Formula  Symmetry  System  Functional  Remark  Result
Au1 Ge4 Rb3  Pmmn  T/K = 300  r²SCAN  -  median free path of the heat carriers 15 nm; median group velocity of heat-carrying phonons 1.3 km s⁻¹; median lifetime of the phonons responsible for heat conduction 9.4 ps
Ba3ZnSi2  P21/c  -  r²SCAN  -  low-frequency dielectric constant 23
As1 P1 Sn1 Zn1  I2_12_12_1  -  r²SCAN  signs depend on the cell's orientation  r63 (ionic) 0.85 pm/V; r41 (ionic) 0.86 pm/V; r52 (ionic) 0.88 pm/V
O4 Se1 Zn1  Cmcm  -  r²SCAN  -  r.m.s. amplitude of vibration of oxygen parallel to the a axis at 298 K 0.097 Å; RMS atomic displacement (O, b axis, 298 K) 0.096 Å; root mean square atomic displacement (O, ∥ c, 298 K) 0.097 Å
Cl6 Pb1 Rb2  Fm-3m  -  r²SCAN+rVV10  -  average on-site force constant of Rb 17 N/m; average on-site force constant of Pb 232 N/m; average on-site force constant of Cl 62 N/m
TaFeSi  Pnma  -  r²SCAN  -  square root of the per-axis mean-square displacement (MSD) of Ta at 0 K 0.028 Å; square root of the per-axis mean-square displacement (MSD) of Fe at 0 K 0.039 Å; square root of the per-axis mean-square displacement (MSD) of Si at 0 K 0.043 Å
Ba2 La1 Nb1 O6  C2/m  -  r²SCAN  -  highest polar LO phonon frequency 664 1/cm
Ag3 La1 S3  R-3  -  r²SCAN  -  low-frequency dielectric constant 15